Simulation summary

clean InAs(110), reaction SbH3(g) → SbH2* + H* (dissociative adsorption; SbH2 goes to the In atom and H to the As atom) at two bonded surface atoms (bare In and bare As), 1.57 nm² cell
functional: transition-state theory on rev-vdW-DF2//r²SCAN+rVV10
remark: r2SCAN+rVV10 missed its lab check on barriers
log10 of the rate of crossing the barrier in s⁻¹ (from the gas at 1 Torr, per free site, 400 °C): -0.9
log10 of the rate of crossing the barrier in s⁻¹ (from the gas at 1 Torr, per free site, 550 °C): -0.1
log10 of the rate of crossing the barrier in s⁻¹ (from the gas at 1 Torr, per free site, 700 °C): 0.4
log10 of the rate constant of crossing the barrier in s⁻¹ (from the adsorbed state, 400 °C): 6.3
log10 of the rate constant of crossing the barrier in s⁻¹ (from the adsorbed state, 550 °C): 7.4
log10 of the rate constant of crossing the barrier in s⁻¹ (from the adsorbed state, 700 °C): 8.3

α-cristobalite SiO2(101) with 4.9 single silanols per nm², band of the rock of CH3 bonded to N (mixed with the antisymmetric deformation of CH3 bonded to N; the 2nd highest in wavenumber of 4 such; one mode per cell) at the reacting site after the step O-H* + SiMe2(NMe2)2 → O-SiMe(NMe2)2* + CH4, 1.6 nm² cell
functional: PBEsol
remark: such values missed their lab check in r2SCAN+rVV10; the product may have lower forms
harmonic wavenumber: 1236 cm-1

C-type yttrium oxide, Si–H complex (Si(Y)–H(i)), charge 0, C3 symmetry, local vibrational mode: the highest of 4, mainly a stretch of Si-H
functional: HSE06 at r²SCAN's lattice
remark: the structure may be metastable in r2SCAN
harmonic wavenumber: 2349 cm-1

aluminum nitride, substitutional Au impurity at the Al site (Au(Al)), net magnetization 2 μB (q = 0), 1 μB (q = -1)
functional: DD-r²SCAN
remark: such barriers missed their lab check, and real ones can be far lower
Marcus capture barrier (hole capture at charge -1): 1.62 eV

magnesium aluminate spinel, substitutional S impurity at the O site (S(O)), μi = μi(pure element) for every species
functional: r²SCAN with HSE06 band edges
remark: not checked against measurements
formation energy with Fermi level in mid gap: 5.37 eV
most stable charge with Fermi level in mid gap: 0.00 e

gaseous Lu(bipy)(C6H9O2)3 (C6H9O2 has SMILES CCC(=O)C=C(C)[O-]), from the crystal with space group P21/c, 4 formula units per primitive cell, hypothetical packing copied from the Er analogue
functional: rev-vdW-DF2
dipole moment: 5.92 D
mean Lu-O bond length: 2.254 Å
mean Lu-N bond length: 2.519 Å

nickel monosilicide (Pnma), freestanding 1.11 nm thick membrane with (001) surface orientation, made, conduction along [010] at 300 K, slab of 16 atomic layers cleaved to leave Si 0.59 Å above the underlying Ni plane on each face, ordered array of 5.9 F adatoms per nm² on the upper face
functional: RPBE on rescaled r²SCAN geometries
remark: not checked against measurements
ballistic conductance per width (Fermi level shifted by -0.2 eV): 7.74 G₀/nm
ballistic conductance per width (Fermi level shifted by -0.1 eV): 8.16 G₀/nm
ballistic conductance per width (Fermi level shifted by +0.1 eV): 7.84 G₀/nm
ballistic conductance per width (Fermi level shifted by +0.2 eV): 7.53 G₀/nm

otherwise H-terminated Si(001)-(2×1), reaction PCl3(g) → PCl2* + Cl* (dissociative adsorption) at neighbouring atoms of two dimers in one row (bare Si and bare Si), slab model with a 2.36 nm² lateral cell
functional: r²SCAN+rVV10
P-Si distance at the transition state (a bond that the reaction forms): 2.44 Å
Cl-Si distance at the transition state (a bond that the reaction forms): 2.80 Å
P-Cl distance at the transition state (a bond that the reaction breaks): 2.59 Å
lower bound on the transition state's imaginary frequency: 104 cm-1

pristine Pd(111), ordered monolayer of the phosphonic acid C10H6F17O3P (R-PO(OH)2 → RPO3H* + ½ H2, R = 1H,1H,2H,2H-perfluorodecyl), areal density 2.54 nm⁻², 1-molecule supercell
functional: rev-vdW-DF2
remark: not checked against measurements; r2SCAN+rVV10's magnetism here may be an artefact; without spin, though the layer may be magnetic
reaction energy per molecule (from the uncoated surface and the gas, negative if favourable): -1.50 eV
reaction energy per area (from the uncoated surface and the gas, negative if favourable): -3.8 eV/nm²

ZnO:V (P63mc, [V] = 2.6×10²¹ cm⁻³, 6.25% of Zn sites), neutral dopants arranged periodically, fixed undoped r2SCAN cell, without spin-orbit interaction
functional: r2SCAN
remark: not checked against measurements
mean energy of the second-lowest majority-spin V d level in the conduction band (above the valence band edge): 3.42 eV
bottom of the second-lowest majority-spin V d level in the conduction band (above the valence band edge): 3.14 eV
top of the second-lowest majority-spin V d level in the conduction band (above the valence band edge): 3.71 eV
filling of the second-lowest majority-spin V d level in the conduction band: 0.0 %
share on V of the second-lowest majority-spin V d level in the conduction band: 65 %

antiferrodistortive strontium titanate, substitutional Au impurity at the Ti site (Au(Ti)), charge -1, atom: Sr with 12 O at 2.59 to 3.16 Å, 3.4 Å from the defect
functional: HSE06 ΔSCF on r²SCAN geometries
remark: such values missed their lab check, which had only other elements
core-level Sr 3d binding-energy shift (relative to the perfect crystal): 0.08 eV

zincblende boron nitride, S–vacancy complex (S(N)–V(B)), energetically preferred configuration in each charge state
functional: DD-r²SCAN
remark: not checked against measurements
lowest principal value of the elastic dipole (positive if it expands the crystal) (charge -2, Fermi level at the valence band top): 12.2 eV
middle principal value of the elastic dipole (positive if it expands the crystal) (charge -2, Fermi level at the valence band top): 29.0 eV
highest principal value of the elastic dipole (positive if it expands the crystal) (charge -2, Fermi level at the valence band top): 29.0 eV

M-phase (P21/c) HfO2 (001) film with 6 layers of metal ions and vacuum on both sides, 2×1 cell, bare, 1 La on Hf sites and 1 F on O sites per 53 Å² cell, dopants in the outermost cation layer
functional: r²SCAN+rVV10
remark: not checked against measurements; the k-mesh can miss a band edge
ionisation energy (face near the dopants): 6.36 eV
ionisation energy (far face): 7.40 eV
electron affinity (face near the dopants): 2.18 eV
electron affinity (far face): 3.21 eV
calculated band gap (counting any surface states): 4.18 eV

Al(N(CH3)2)I2/Al-terminated D0₂₃-ZrAl3(110)
functional: rev-vdW-DF2
remark: some starts fell apart, so it may be short-lived
shortest bond from adsorbate Al to surface Al: 2.75 Å
shortest bond from adsorbate Al to surface Zr: 2.85 Å
shortest bond from adsorbate N to surface Al: 2.02 Å
shortest bond from adsorbate I to surface Al: 3.00 Å
Al-N bond length within the adsorbate: 2.00 Å
C-N bond length within the adsorbate: 1.48 Å

reaction Co(acac)2* → Co(acac)* + acac* on Si-terminated CoSi2(111) precovered with 2.7 N(CH3)2 per nm², 1.49 nm² cell, acac: acetylacetonate
functional: harmonic transition-state theory on optB88-vdW//rev-vdW-DF2
remark: the same calculation in rev-vdW-DF2 missed its lab check on clean surfaces' barriers; may be too fast, as any rise to the separated fragments isn't counted
log10 of the forward rate constant in s⁻¹ (200 °C): 12.8
log10 of the forward rate constant in s⁻¹ (300 °C): 13.0
log10 of the forward rate constant in s⁻¹ (400 °C): 13.1
log10 of the reaction probability per collision from the gas (300 °C, if the layer doesn't block it): 0.0

α-alumina (R-3c), W in an interstitial position (W(i)), net magnetization 1 μB (q = -1), 0 μB (q = -2)
functional: DD-r²SCAN
remark: one charge is never the lowest (negative U); such values missed their lab check
vertical emission energy if radiative (electron capture at charge -1): 0.95 eV
vertical photoionization energy (electron release from charge -2): 3.20 eV
vertical emission energy if radiative (hole capture at charge -2): 6.95 eV
vertical photoionization energy (hole release from charge -1): 9.20 eV

iridium oxide (P42/mnm), rutile-type, pulled along [110] with all other stress components at zero
functional: r2SCAN
stiffness of the softest long-wavelength acoustic wave (at 10% tensile strain): 28.2 GPa
stiffness of the softest long-wavelength acoustic wave (at 12.5% tensile strain): 26.6 GPa

CH3C(CH2)CH3* → CH3C(CH2)CH2* + H* on the Al-terminated Ni2Al3(10-11) surface
functional: rev-vdW-DF2
remark: this method missed its lab check
activation barrier from the adsorbed reactant: 1.19 eV
energy of the transition state relative to the gas-phase reactant: -0.30 eV

CuAl2 (I4/mcm), randomly placed Co atoms on Cu sites, 2.9 per 100 lattice sites, or 9% of the Cu sites
functional: PBEsol
density of states at the Fermi level: 0.37 states/(eV atom)

a shorted capacitor of polar (Pca21) Hf0.5Zr0.5O2 (001) between N-ended ZrN(111) electrodes, 8 cation planes thick, ordered alloy, rock-salt ZrN strained to fit the film, abrupt single-domain model, polarization counted from cubic fluorite, planes counted from the interface that the polarization points away from
functional: r²SCAN+rVV10
remark: not checked against measurements; the electrode is strained by up to 6.7%; an electrode reconstructed
out-of-plane polar cation-anion offset in cation plane 2: 0.35 Å
out-of-plane polar cation-anion offset in cation plane 3: 0.35 Å
out-of-plane polar cation-anion offset in cation plane 4: 0.31 Å
out-of-plane polar cation-anion offset in cation plane 5: 0.32 Å
out-of-plane polar cation-anion offset in cation plane 6: 0.31 Å
out-of-plane polar cation-anion offset in cation plane 7: 0.33 Å

F-terminated m-HfO2(-111) (18.3 F nm⁻²), surface F atom (bonded to 2 Hf; 1.4 Å below the adsorbate-free surface's top heavy atom) beside intact adsorbed Ta(NMe2)5, at a coverage of 0.76/nm²
functional: HSE06 ΔSCF on r²SCAN+rVV10 geometries
remark: its lab check passed, but had no case like this; the surface is metastable, as it has a lower form; a bond of the surface opens
core-level F 1s binding energy (from the vacuum level of the adsorbate-free surface, calibrated to one measured line): 693.17 eV

gas-phase reaction Hf(CH3O)(MeCp)2(CH3) + Si(NH2)4 → Hf(CH3O)(MeCp)(CH3)(NH2) + Si(NH2)3(cyclo[C(CH3)CHCHCHCH]), second reactant: a molecular model of an amino group; surface modeled: silicon nitride
functional: ωB97X-D3(BJ)
Hf-N distance (new bond in the first product): 2.05 Å
Hf-N Mayer bond order (new bond in the first product): 1.11
Hirshfeld charge on the Hf in the first product: 0.65 e
Si-C distance (new bond in the second product): 1.92 Å
Si-C Mayer bond order (new bond in the second product): 0.86
Hirshfeld charge on the Si in the second product: 0.45 e

amorphous In-Ga-Zn-O (In:Ga:Zn = 1:3:2), Ga atom (with a share of the trapped electrons; neighbours O at 1.84, 1.90 and 2.18 Å; H at 1.84 Å; nearest metal Ga at 2.38 Å; 1.49 Å from the defect) at an O vacancy holding one H (charge -1; as H on metal; the missing O was bonded to 2 Ga and 1 Zn; nearest metals Ga at 1.5 Å, Ga at 1.7 Å, Zn at 2.3 Å, Ga at 3.2 Å and Ga at 3.3 Å)
functional: LAK on r²SCAN geometries
remark: such values missed their lab check; a learned potential made the glass; metals trap two of the electrons, and in HSE06 such forms are almost never as stable as charge +1; the sign means little, as η is near 1
quadrupole coupling C_Q of ⁷¹Ga: -22.5 MHz
field-gradient asymmetry η: 0.90

tantalum nitride (P-62m), substitutional Ga impurity at the Ta site (Ga(Ta)), lowest of the nonequivalent sites, elemental-reference or zero-vacancy-energy bounds for the rich limits, equilibrium with other compounds disregarded
functional: RPBE on r²SCAN geometries
remark: not checked against measurements; may not be converged with the cell's size
solution energy (Ta-rich, Ga from bulk Ga): 3.06 eV
solution energy (N-rich, Ga from bulk Ga): 1.09 eV

4H-silicon carbide, substitutional Ga impurity at the Si site next to a substitutional vanadium impurity at the Si site, first defect on the hexagonal (h) and second on the cubic (k) Si site, net magnetic moment 0 μB when the charge is 0 and 1 μB when it is -1
functional: HSE06 + one-dimensional multiphonon theory
remark: other routes probably dominate; such values missed their lab check badly, and real capture can be far faster
direct multiphonon capture cross-section at 150 K (hole capture at charge -1): 1.3e-19 cm²
direct multiphonon capture cross-section at 450 K (hole capture at charge -1): 1.3e-19 cm²
direct multiphonon capture coefficient at 300 K (hole capture at charge -1): 8.8e-13 cm³/s
activation energy of the capture cross-section near 300 K (hole capture at charge -1): 0.01 eV

Y-substituted m-phase HfO2 (P21/c) with an Y cation fraction of 6.25% and a compensating O-vacancy fraction of 1.56%, in-plane lattice fixed to the polar phase's (111) plane at +3% biaxial strain, most stable orientation of this phase, one Hf30Y2O63 special quasirandom structure
functional: LDA
remark: not checked against measurements
energy relative to the polar Pca21 film: -46.5 meV per formula unit

the reaction AlH(CH3)2* → AlH(CH3)* + CH3* on Al/Co-terminated CoAl(110) precovered with 6.6 Cl per nm², 0.91 nm² cell
functional: r²SCAN+rVV10//rev-vdW-DF2
remark: the same calculation in rev-vdW-DF2 missed its lab check on clean surfaces' barriers; the barrier may be too high, as the path starts above the reactants' lowest state; the slab's lower magnetic state isn't used; further bonds break past the saddle
activation barrier from the adsorbed reactant: 0.41 eV
energy of the transition state relative to the gas-phase reactant: -1.85 eV

beta-silicon nitride (P63/m), C–C complex (C(Si)–C(Si)), M_tot = 1 μ_B at q = +1, M_tot = 0 μ_B at q = 0, metastable state at q = 0
functional: DD-r²SCAN
remark: the pair isn't bound at some charges; such values missed their lab check
relaxation energy (charge +1, from the geometry of charge 0): 1.07 eV
Huang Rhys factor (charge +1, from the geometry of charge 0): 12
effective phonon energy (charge +1, along the +1/0 configuration coordinate): 83 meV
relaxation energy (charge 0, from the geometry of charge +1): 1.09 eV
Huang Rhys factor (charge 0, from the geometry of charge +1): 11
effective phonon energy (charge 0, along the +1/0 configuration coordinate): 91 meV

a free-standing (001) film of 6 cation layers cut from monoclinic (P21/c) ZrO2, 2×1 cell, bare, doped with 2 Sc for Zr and 1 O vacancy per 54 Å² cell, dopants in the middle layers
functional: r²SCAN+rVV10
remark: not checked against measurements; the doped film is only metastable; the k-mesh can miss a band edge
ionisation energy (face with the higher vacuum level): 8.12 eV
ionisation energy (face with the lower vacuum level): 7.87 eV
electron affinity (face with the higher vacuum level): 4.13 eV
electron affinity (face with the lower vacuum level): 3.88 eV
calculated band gap (counting any surface states): 3.99 eV

amorphous Ga-Zn oxide (Ga:Zn = 1:2), O atom (neighbours Ga at 1.82 Å (which has 4 O), Zn at 1.93 Å (4 O), Zn at 1.95 Å (4 O); 3.23 Å from the defect) at an O vacancy holding one H (charge -1; as H on metal; the missing O was bonded to 1 Ga and 2 Zn; nearest metals Zn at 1.4 Å, Ga at 1.6 Å, Zn at 2.3 Å, Zn at 3.2 Å and Zn at 3.3 Å)
functional: r²SCAN ΔSCF
remark: not checked against measurements; a learned potential made the glass; metals trap two of the electrons, and in HSE06 such forms are almost never as stable as charge +1; without the cell's charged background, about 0.2 eV higher per unit of positive charge
core-level O 1s binding-energy shift (relative to its element's mean in the defect-free film): -0.16 eV

Rh at the bcc Mo Σ9 (114)[1-10] symmetric tilt GB, Γ = 1/0.84 atoms/nm²
functional: r2SCAN
remark: this method missed its lab check
segregation energy from a substitutional site in bulk Mo (negative if bound) (most stable site): -1.34 eV

near-interface C_O with added H in a-SiO2/a-InGaZnO4 (model 2), in the amorphous InGaZnO4, 6.6 Å away from interface 1
functional: r2SCAN
remark: one site in one model; includes a wider rearrangement of the stack; an unsure charge correction; the defect moves or rebonds away from this site; its depth differs with its charge; not checked against measurements
binding energy (positive if bound) relative to a free H atom (charge +4 before and after): 2.65 eV